We ran HSE06 on r²SCAN+rVV10 geometries on layered hexagonal AlN alloyed with Ca and Hf (12.5% and 12.5% of the cation sublattice, respectively), flat layers imposed (zero pressure, one Al₃₆Ca₆Hf₆N₄₈ SQS) (remark: not checked against measurements) and found that its relative energy (wurtzite phase = 0) is 163.4 meV per formula unit.
When zinc blende GaN with Zn on 4.17% of the cation sites and Ta on 2.08% of the cation sites (stress-free, one quasi-random Ga45Zn2TaN48 cell) is calculated with HSE06 on r²SCAN+rVV10 geometries (remark: not checked against measurements), the relative energy (wurtzite phase = 0) is 28.6 meV per formula unit.
When ZB AlN:Ca,O (8.33% of cations replaced by Ca, 8.33% of anions by O) (zero pressure, one Al₄₄Ca₄N₄₄O₄ SQS) is calculated with HSE06 on r²SCAN+rVV10 geometries (remark: not checked against measurements), the relative energy (wurtzite phase = 0) is 50.5 meV per formula unit.
We ran HSE06 on r²SCAN+rVV10 geometries on rocksalt-structured GaN with substitutional Lu at a cation fraction of 4.17% (zero pressure, one Ga₄₆Lu₂N₄₈ SQS) (remark: the same calculation in r2SCAN+rVV10 missed its lab check) and found that its relative energy (wurtzite phase = 0) is 883.7 meV per formula unit.
We ran HSE06 on r²SCAN+rVV10 geometries on sphalerite-structure AlN:Y (8.33 at.% of cations) (zero pressure, one Al₄₄Y₄N₄₈ SQS) (remark: not checked against measurements) and found that its relative energy (wurtzite phase = 0) is 95.5 meV per formula unit.
When sphalerite-structure Al₀.₈₃Sc₀.₁₇N:In (8.33 at.% of cations) (zero pressure, one Al₃₆Sc₈In₄N₄₈ SQS) is calculated with r²SCAN+rVV10 (remark: not checked against measurements), the relative energy (wurtzite phase = 0) is 63.4 meV per formula unit.
We ran r²SCAN+rVV10 on cubic zinc-blende GaN with 8.33% of the cations substituted by Ca and 4.17% by Ta (zero pressure, one Ga₄₂Ca₄Ta₂N₄₈ SQS) (remark: not checked against measurements) and found that its relative energy (wurtzite phase = 0) is 66.3 meV per formula unit.
We ran PBEsol on (Zn, Nb)-codoped GaN in the rocksalt structure (8.33% and 4.17% of cation sites, respectively) (zero pressure, one Ga₄₂Zn₄Nb₂N₄₈ SQS) (remark: the same calculation in r2SCAN+rVV10 missed its lab check) and found that its relative energy (wurtzite phase = 0) is 762.5 meV per formula unit.
We ran LDA on sphalerite-structure AlN:La (8.33 at.% of cations) (zero pressure, one Al₄₄La₄N₄₈ SQS) (remark: not checked against measurements) and found that its relative energy (wurtzite phase = 0) is 14.6 meV per formula unit.
We ran HSE06 on r²SCAN+rVV10 geometries on zb-Al₀.₆₇Sc₀.₃₃N:Hf with Hf on 18.8% of cation sites and compensating cation vacancies on 6.25% (zero pressure, one Al₂₀Sc₁₆Hf₉N₄₈ SQS) (remark: not checked against measurements) and found that its relative energy (wurtzite phase = 0) is 207.4 meV per formula unit.
When rocksalt-structured Ga₀.₇₅Sc₀.₂₅N with substitutional Gd at a cation fraction of 16.7% (zero pressure, one Ga₂₈Sc₁₂Gd₈N₄₈ SQS) is calculated with r²SCAN+rVV10 (remark: this method missed its lab check), the relative energy (wurtzite phase = 0) is 303.6 meV per formula unit.
We ran HSE06 on r²SCAN+rVV10 geometries on layered hexagonal (held flat) ZnO with Sr on 16.7% of the cation sites (stress-free, one quasi-random Zn40Sr8O48 cell) (remark: not checked against measurements) and found that its relative energy (wurtzite phase = 0) is 148.1 meV per formula unit.
When rocksalt-structured GaN with substitutional Lu at a cation fraction of 33.3% (zero pressure, one Ga₃₂Lu₁₆N₄₈ SQS) is calculated with PBEsol (remark: the same calculation in r2SCAN+rVV10 missed its lab check), the relative energy (wurtzite phase = 0) is 388.5 meV per formula unit.
We ran HSE06 on r²SCAN+rVV10 geometries on rocksalt-structured Al₀.₆₇Sc₀.₃₃N with substitutional Y at a cation fraction of 16.7% (zero pressure, one Al₂₄Sc₁₆Y₈N₄₈ SQS) (remark: the same calculation in r2SCAN+rVV10 missed its lab check) and found that its relative energy (wurtzite phase = 0) is 112.3 meV per formula unit.
We ran r2SCAN on rock salt AlN with Mg on 4.17% of the cation sites and Si on 4.17% of the cation sites (stress-free, one quasi-random Al44Mg2Si2N48 cell) (remark: the same calculation in r2SCAN+rVV10 missed its lab check) and found that its relative energy (wurtzite phase = 0) is 357.6 meV per formula unit.
We ran PBEsol on AlN:Sc (41.7 cat%), layered hexagonal structure with the layers fixed flat (zero pressure, one Al₂₈Sc₂₀N₄₈ SQS) (remark: not checked against measurements) and found that its relative energy (wurtzite phase = 0) is 6.3 meV per formula unit.